Computed values

When Ba₈GaFe₃Se₄ (#8) is calculated with r2SCAN meta-GGA, the magnetization M is 0.4 μB/atom.